DFT results

| Formula | System | Method | Remark | Shortest bond from adsorbate W to surface Si [Å] | Shortest bond from adsorbate W to surface W [Å] | W-F bond length within the adsorbate [Å] |
|---|---|---|---|---|---|---|
| WF adsorbate on a tetragonal WSi2(112) slab with Si termination and a pre-existing F adlayer of 14.5 atoms nm⁻² | 1.24 nm² cell | rev-vdW-DF2 | the surface itself rearranges; the layer rearranges into a lower form than its reference; an adsorbed state may be short-lived; the layer has a lower arrangement that the search missed; may include a further rebuilding of the surface | 2.42 | 3.19 | 1.84 |